Calculated properties

tantalum (space group #229), unsupported 1.16-nm-thick nanosheet with (100) faces, made, thickness of 7 atomic planes
functional: PBEsol on rescaled r2SCAN geometries
g(EF), electronic density of states per atom at the Fermi level: 1.07 states/(eV atom)